Computed values

orthorhombic CoB (space group Pnma), wavelength: 633, thickness: 10
functional: r2SCAN meta-GGA
reflectance at 633 nm: 61 %
quasi-static Q_LSPR (−ε_1/ε_2) at 633 nm: 0.08
CIE L*: 81
a* value: -1
colour coordinate b*: 8
C*_ab: 8

orthorhombic Cu2SiSeS2 (space group Imm2)
functional: r2SCAN meta-GGA
r2SCAN Boltzmann-transport lattice thermal conductivity κ_l along the best-conducting direction at room temperature: 6.17 W/mK

rhombohedral Pt3Li2Ge (space group R-3m)
functional: r²SCAN, from the Fermi surface
average unscreened plasma frequency: 4.12 eV

Sc8GaS4 (space group I4/m)
functional: r2SCAN meta-GGA
bulk modulus B_0: 83 GPa